tetragonal Sr2CuRhO6 (I4/m) | r2SCAN | average QTAIM charge of Sr: 1.64 e | average QTAIM charge of Cu: 1.36 e | average QTAIM charge of Rh: 1.86 e | average QTAIM charge of O: -1.08 e
Sr6FeIr2O12 (C2/m) | r²SCAN+U | average QTAIM charge of Sr: 1.60 e | average QTAIM charge of Fe: 1.91 e | average QTAIM charge of Ir: 1.88 e | average QTAIM charge of O: -1.27 e
orthorhombic Cs7Au5H2 (Immm) | r2SCAN | average QTAIM charge of Cs: 0.71 e | average QTAIM charge of Au: -0.85 e | average QTAIM charge of H: -0.34 e
tetragonal NiRu2Ir9 (P4/mmm) | r2SCAN | average QTAIM charge of Ni: 0.36 e | average QTAIM charge of Ru: 0.40 e | average QTAIM charge of Ir: -0.13 e